{"formula": "Cs2AuAs", "sg": "Cmcm, no. 63", "case": "point defect Va_{Au}^0, 32-atom cell", "xc": "PBEsol", "remark": "doubtful: the moment doesn't fit the electron count, so bands are partly filled on this k-mesh", "net spin magnetisation per cell [μ_B]": 0.723, "max. atomic spin moment ms [μ_B]": 0.117}